{"compound": "TeZn", "method": "HSE06@PBE", "calculated band gap [eV]": 2.23, "expt.": "band gap = 2.25 eV (sphalerite, at Γ)"}
{"compound": "O8Si3Sn", "space_group": "Cmmm, no. 65", "method": "r²SCAN+D3(BJ)-ATM", "calculated band gap [eV]": 4.42}